## tetragonal Ta₃Mo₅ in No. 123
r2SCAN results
atomic volume: 16 Å3/atom